{"compound": "tetragonal BaRuGe3", "space_group": "I4mm", "method": "r2SCAN meta-GGA", "PDOS(EF) of barium 5d orbitals per eV per atom of Ba": 0.43, "PDOS(EF) of ruthenium 4d orbitals per eV per atom of Ru": 0.91, "PDOS(EF) of germanium 4s orbitals per eV per atom of Ge": 0.049, "PDOS(EF) of germanium 4p orbitals per eV per atom of Ge": 0.37}
{"compound": "trigonal Pt2Bi3Te", "space_group": "P-3m1", "method": "r2SCAN+rVV10", "N(EF) including spin-orbit coupling [per eV per atom]": 0.42}
{"compound": "triclinic CsAg2(SeO3)2", "space_group": "P-1", "method": "r2SCAN meta-GGA", "hole mass 10° off [10−1] [m₀]": 0.77, "hole mass 19° off [101] [m₀]": 4.6, "mh* (13° from b) [m₀]": 27}
{"compound": "SrIn2Bi2", "space_group": "Cmcm", "method": "r2SCAN+rVV10", "barycentre of the filled part of the Bi 6p band referenced to the Fermi energy [eV]": -2.07}
{"compound": "tetragonal Y4ZrN5", "space_group": "I4/m", "method": "r2SCAN meta-GGA", "average Bader charge of Y [e]": 1.91, "average Bader charge of Zr [e]": 2.19, "average Bader charge of N [e]": -1.96}
{"compound": "orthorhombic Cs2BaNpO5", "space_group": "Immm", "method": "r2SCAN+U", "number of 5f electrons per neptunium atom in filled states": 3.6, "mean energy of the filled neptunium 5f states measured from the valence band edge [eV]": -1.17, "number of 2p electrons per oxygen atom in filled states": 4.8, "mean energy of the filled oxygen 2p states measured from the valence band edge [eV]": -1.78}
{"compound": "CaTeF6", "space_group": "C2/m", "method": "r2SCAN shifted to the HSE06 gap + SOC", "direct-transition absorption onset at α = 1 × 10⁴ cm⁻¹ [eV]": 5.41, "calculated absorption threshold measured from the band-gap energy [eV]": 0.02, "direct-transition absorption onset at α = 10 × 10⁴ cm⁻¹ [eV]": 5.47, "direct absorption coefficient at 589 nm [per μm]": 0.00, "η_max of an ideal 0.5 μm thick solar cell (direct transitions only) [%]": 0.0}
{"compound": "orthorhombic ZnMnSiO4", "space_group": "Cmcm", "method": "r2SCAN+U shifted to the HSE06 gap", "n(0)": 1.80, "high-frequency dielectric constant": 3.24, "refractive index at a wavelength of 589 nm": 1.82, "static electronic birefringence": 0.036, "birefringence Δn at 589 nm": 0.037, "Abbe no.": 46}